DFT results

formula, symmetry, theory, result
BiNiPaO6, P312, r²SCAN+U shifted to the HSE06 gap, refractive index n (λ → ∞) 2.20; electronic dielectric constant 4.85; real part of the complex refractive index at 589 nm 2.29; long-wavelength refractive-index anisotropy 0.035; optical anisotropy Δn (589 nm) 0.040; Abbe's number 19
peretaite (CaSb4O4(SO4)2(OH)2·2H2O), -, r²SCAN+rVV10 shifted to the HSE06 gap, refractive index n (λ → ∞) 1.87; electronic dielectric constant 3.50; real part of the complex refractive index at 589 nm 1.91; long-wavelength refractive-index anisotropy 0.077; optical anisotropy Δn (589 nm) 0.087; Abbe's number 32
C11H14O3S2, P2_1, r²SCAN+rVV10 shifted to the HSE06 gap, refractive index n (λ → ∞) 1.74; electronic dielectric constant 3.04; real part of the complex refractive index at 589 nm 1.79; long-wavelength refractive-index anisotropy 0.233; optical anisotropy Δn (589 nm) 0.265; Abbe's number 25
europium triperchlorate (Eu(ClO4)3), P6_3/m, r²SCAN shifted to the HSE06 gap, refractive index n (λ → ∞) 1.80; electronic dielectric constant 3.24; real part of the complex refractive index at 589 nm 2.55; long-wavelength refractive-index anisotropy 0.124; optical anisotropy Δn (589 nm) 0.992; threshold energy for direct absorption of 1 per micrometer 2.09 eV
YAg3Te3, R-3, r²SCAN+rVV10 shifted to the HSE06 gap, refractive index n (λ → ∞) 3.11; electronic dielectric constant 9.70; real part of the complex refractive index at 589 nm 3.81; long-wavelength refractive-index anisotropy 0.172; optical anisotropy Δn (589 nm) 0.476; threshold energy for direct absorption of 1 per micrometer 2.00 eV
K3ReClF6, P4/mbm, r²SCAN shifted to the HSE06 gap, refractive index n (λ → ∞) 1.51; electronic dielectric constant 2.29; real part of the complex refractive index at 589 nm 1.52; long-wavelength refractive-index anisotropy 0.015; optical anisotropy Δn (589 nm) 0.015; Abbe's number 68
zinc aluminum sulfide (ZnAl2S4), P-42m, r²SCAN shifted to the HSE06 gap, refractive index n (λ → ∞) 2.20; electronic dielectric constant 4.83; real part of the complex refractive index at 589 nm 2.27; long-wavelength refractive-index anisotropy 0.012; optical anisotropy Δn (589 nm) 0.012; Abbe's number 24
BiAlS3, P2_1/c, r²SCAN shifted to the HSE06 gap + SOC, refractive index n (λ → ∞) 2.79; electronic dielectric constant 7.76; real part of the complex refractive index at 589 nm 3.17; long-wavelength refractive-index anisotropy 0.280; optical anisotropy Δn (589 nm) 0.475; threshold energy for direct absorption of 1 per micrometer 2.50 eV
C16H6F4N4, P2_1/c, r²SCAN+rVV10 shifted to the HSE06 gap, refractive index n (λ → ∞) 1.93; electronic dielectric constant 3.72; real part of the complex refractive index at 589 nm 2.04; long-wavelength refractive-index anisotropy 0.736; optical anisotropy Δn (589 nm) 0.919; threshold energy for direct absorption of 1 per micrometer 3.53 eV
TlMnP3O9, Pnma, r²SCAN+U shifted to the HSE06 gap, refractive index n (λ → ∞) 1.64; electronic dielectric constant 2.68; real part of the complex refractive index at 589 nm 1.66; long-wavelength refractive-index anisotropy 0.025; optical anisotropy Δn (589 nm) 0.026; Abbe's number 52
Bi2ScRhO6, P2_1/c, r²SCAN shifted to the HSE06 gap + SOC, refractive index n (λ → ∞) 2.59; electronic dielectric constant 6.73; real part of the complex refractive index at 589 nm 2.76; long-wavelength refractive-index anisotropy 0.045; optical anisotropy Δn (589 nm) 0.068; Abbe's number 11
K3CuGe4, Pmmn, r²SCAN shifted to the HSE06 gap, refractive index n (λ → ∞) 2.97; electronic dielectric constant 8.83; real part of the complex refractive index at 589 nm 3.72; long-wavelength refractive-index anisotropy 0.768; optical anisotropy Δn (589 nm) 1.274; threshold energy for direct absorption of 1 per micrometer 1.73 eV
C5H12N2O3, P2/c, r²SCAN+rVV10 shifted to the HSE06 gap, refractive index n (λ → ∞) 1.56; electronic dielectric constant 2.44; real part of the complex refractive index at 589 nm 1.57; long-wavelength refractive-index anisotropy 0.069; optical anisotropy Δn (589 nm) 0.073; Abbe's number 65
åkermanite-type Sr2CuSi2O7, -, r²SCAN shifted to the HSE06 gap, refractive index n (λ → ∞) 1.65; electronic dielectric constant 2.71; real part of the complex refractive index at 589 nm 1.67; long-wavelength refractive-index anisotropy 0.033; optical anisotropy Δn (589 nm) 0.043; Abbe's number 42
MgZr4(PO4)6, Pc, r²SCAN shifted to the HSE06 gap, refractive index n (λ → ∞) 1.66; electronic dielectric constant 2.77; real part of the complex refractive index at 589 nm 1.68; long-wavelength refractive-index anisotropy 0.013; optical anisotropy Δn (589 nm) 0.014; Abbe's number 49
NaTl3Cr2O8, P-3m1, r²SCAN shifted to the HSE06 gap, refractive index n (λ → ∞) 2.20; electronic dielectric constant 4.86; real part of the complex refractive index at 589 nm 2.32; long-wavelength refractive-index anisotropy 0.002; optical anisotropy Δn (589 nm) 0.020; Abbe's number 14
Bi6PuO12, R-3, r²SCAN shifted to the HSE06 gap, refractive index n (λ → ∞) 2.24; electronic dielectric constant 5.02; real part of the complex refractive index at 589 nm 2.31; long-wavelength refractive-index anisotropy 0.049; optical anisotropy Δn (589 nm) 0.056; Abbe's number 26
HgZn2S3, Fdd2, r²SCAN shifted to the HSE06 gap, refractive index n (λ → ∞) 2.45; electronic dielectric constant 6.01; real part of the complex refractive index at 589 nm 2.74; long-wavelength refractive-index anisotropy 0.025; optical anisotropy Δn (589 nm) 0.051; threshold energy for direct absorption of 1 per micrometer 2.14 eV
Li4Zn(PO4)2, P21/c, r²SCAN shifted to the HSE06 gap, refractive index n (λ → ∞) 1.57; electronic dielectric constant 2.46; real part of the complex refractive index at 589 nm 1.58; long-wavelength refractive-index anisotropy 0.005; optical anisotropy Δn (589 nm) 0.005; Abbe's number 80
Na2Co2B12O21, C2/c, r²SCAN+U shifted to the HSE06 gap, refractive index n (λ → ∞) 1.60; electronic dielectric constant 2.55; real part of the complex refractive index at 589 nm 1.61; long-wavelength refractive-index anisotropy 0.057; optical anisotropy Δn (589 nm) 0.059; Abbe's number 75
TlZnInS3, P2_1/m, r²SCAN+rVV10 shifted to the HSE06 gap, refractive index n (λ → ∞) 2.61; electronic dielectric constant 6.80; real part of the complex refractive index at 589 nm 2.83; long-wavelength refractive-index anisotropy 0.119; optical anisotropy Δn (589 nm) 0.202; threshold energy for direct absorption of 1 per micrometer 2.66 eV
BaCaZnF6, Imma, r²SCAN shifted to the HSE06 gap, refractive index n (λ → ∞) 1.50; electronic dielectric constant 2.24; real part of the complex refractive index at 589 nm 1.50; long-wavelength refractive-index anisotropy 0.021; optical anisotropy Δn (589 nm) 0.022; Abbe's number 94
GeTe2, I-42d, r²SCAN shifted to the HSE06 gap + SOC, refractive index n (λ → ∞) 3.29; electronic dielectric constant 10.8; real part of the complex refractive index at 589 nm 3.73; long-wavelength refractive-index anisotropy 0.023; optical anisotropy Δn (589 nm) 0.348; threshold energy for direct absorption of 1 per micrometer 1.53 eV
C22H4F10N4O2, P-1, r²SCAN+rVV10 shifted to the HSE06 gap, refractive index n (λ → ∞) 1.90; electronic dielectric constant 3.62; real part of the complex refractive index at 589 nm 2.03; long-wavelength refractive-index anisotropy 0.768; optical anisotropy Δn (589 nm) 1.001; threshold energy for direct absorption of 1 per micrometer 3.35 eV